DFT results

formula; method; remark; adsorption Gibbs free energy ΔG_ads(T, p) at T = 200 °C and p = 10 Pa, harmonic approximation [eV]; adsorption Gibbs free energy ΔG_ads(T, p) at T = 300 °C and p = 10 Pa, harmonic approximation [eV]; adsorption Gibbs free energy ΔG_ads(T, p) at T = 400 °C and p = 10 Pa, harmonic approximation [eV]
AlH2Cp adsorbed on Al/Rh-terminated RhAl(110); optB88-vdW//rev-vdW-DF2; "the same calculation in rev-vdW-DF2 missed its lab check on binding energies; some starts fell apart, so it may be short-lived"; -1.57; -1.27; -0.97